Simulation summary

Hf3SnO8 (P-4m2), at 4 GPa; DFT-PBEsol; hole effective mass (harmonic mean over directions): 1.522 m0
ordered WS$_{0.5}$Se$_{1.5}$ (Pmn2$_{1}$, #31), -0.75% biaxial strain in the (001) plane; DFT-r2SCAN; hole effective mass (harmonic mean over directions): 0.787 m0